DFT results

a-IZO (Zn:In = 70:30) / r2SCAN (remark: a learned potential made the glass) / zero-frequency dielectric constant 13.105
a-Sn15.5Zn7.9W6.9In4.1O65.6 / r2SCAN (remark: a learned potential made the glass) / zero-frequency dielectric constant 15.094
a-Al22.7Ba12Si7.1Hf2.7O35.6N20 / r2SCAN (remark: a learned potential made the glass) / zero-frequency dielectric constant 11.227
a-HZO (Hf:Zr = 80:20) / r2SCAN (remark: a learned potential made the glass) / zero-frequency dielectric constant 19.986
amorphous Hf44Ta29Al22Sc5 oxide / r2SCAN (remark: a learned potential made the glass) / zero-frequency dielectric constant 17.353
amorphous germanium-tellurium-selenium (15 at.% Ge, 10 at.% Te and 75 at.% Se) / r2SCAN (remark: a learned potential made the glass) / zero-frequency dielectric constant 9.960
a-Si35.6B6.8O9.8N47.8 / r2SCAN (remark: a learned potential made the glass) / zero-frequency dielectric constant 7.419
a-Si23.5Mg10.1Al3.7O62.7 / r2SCAN (remark: a learned potential made the glass) / zero-frequency dielectric constant 5.526
a-Al24.2Sc16.8O54.3N4.7 / r2SCAN (remark: a learned potential made the glass) / zero-frequency dielectric constant 14.573
amorphous Al58Ge35B7 oxide / r2SCAN (remark: a learned potential made the glass) / zero-frequency dielectric constant 9.313
amorphous germanium-arsenic-selenium (5 at.% Ge, 31 at.% As and 64 at.% Se) / r2SCAN (remark: a learned potential made the glass) / zero-frequency dielectric constant 11.320
amorphous Hf53Zr47 oxynitride with 13% N / r2SCAN (remark: a learned potential made the glass) / zero-frequency dielectric constant 22.882
amorphous Al75Te25 oxide / r2SCAN (remark: a learned potential made the glass) / zero-frequency dielectric constant 10.648
a-IGZO (Zn:Ga:In = 61:23:16) / r2SCAN (remark: a learned potential made the glass) / zero-frequency dielectric constant 13.351
amorphous germanium-tellurium-selenium (22 at.% Ge, 55 at.% Te and 23 at.% Se) / r²SCAN+rVV10 (remark: a learned potential made the glass) / zero-frequency dielectric constant 23.5
amorphous Hf53Al39Ta8 oxide / r2SCAN (remark: a learned potential made the glass) / zero-frequency dielectric constant 14.676
a-Nb19Zr6.6Ti3Si1.5O69.8 / r2SCAN (remark: a learned potential made the glass) / zero-frequency dielectric constant 21.077
amorphous B-doped SiO2 (15 cation % B) / r2SCAN (remark: a learned potential made the glass) / zero-frequency dielectric constant 3.577
amorphous Si59B32Al9 oxynitride with 6% N / r2SCAN (remark: a learned potential made the glass) / zero-frequency dielectric constant 4.056
amorphous In67Si15Sn10Zn8 oxide / r2SCAN (remark: a learned potential made the glass) / zero-frequency dielectric constant 13.026
a-Si21.1La6.3Al4.2Ti3.5O64.9 / r2SCAN (remark: a learned potential made the glass) / zero-frequency dielectric constant 8.393
a-Zr20Si10.5La3.4O66.1 / r2SCAN (remark: a learned potential made the glass) / zero-frequency dielectric constant 16.462
amorphous Si35Ge29Se36 / r2SCAN (remark: a learned potential made the glass) / zero-frequency dielectric constant 12.732
amorphous Na-doped SiO2 (12 cation % Na) / r2SCAN (remark: a learned potential made the glass) / zero-frequency dielectric constant 4.508